{"formula": "NbTiSi2As2", "sg": "P4mm, no. 99", "xc": "PBEsol", "wavenumber of the lowest-lying optical phonon at the Brillouin zone centre (negative if imaginary) [cm^-1]": 124.1}
{"formula": "diplatinum silicide", "sg": "I4/mmm, no. 139", "xc": "BLYP", "wavenumber of the lowest-lying optical phonon at the Brillouin zone centre (negative if imaginary) [cm^-1]": 100.2}
{"formula": "InBiSb2Te6", "sg": "Cm, no. 8", "xc": "rVV10", "wavenumber of the lowest-lying optical phonon at the Brillouin zone centre (negative if imaginary) [cm^-1]": 32.28}
{"formula": "L12 NbRu3", "sg": "Pm-3m", "case": "+2% uniaxial strain along [001], other dimensions held", "xc": "HSE06", "wavenumber of the lowest-lying optical phonon at the Brillouin zone centre (negative if imaginary) [cm^-1]": 119.6}